First-principles data

compound; space group; functional; E_form [eV/atom]
orthorhombic SnPt3S4; Pmmm, orthorhombic; LDA; -0.42